DFT results

formula  space group  system  functional  remark  result
CdCoO3  P4/mmm  P4/mbm before relaxation  PBE  doubtful: it includes the strain energy of another functional's geometry  energy relative to the P4/mmm structure -0.03 meV/atom
WPtSe4  P-3m1  -  rev-vdW-DF2  doubtful  density of states within about 0.2 eV of the Fermi level 0.200 states/eV per atom
AlB2P3  Cmcm  at 2 GPa  LDA  -  volume 16.1 Å³/atom
Mo2Pd2NiSi4  P3m1  -  PBEsol  -  density 6.928 g/cm³; mean distance to the nearest neighbour 2.388 Å; lattice constant a 3.869 Å; lattice constant c 10.64 Å; mean distance from the Pd site to its 8 nearest neighbours 2.515 Å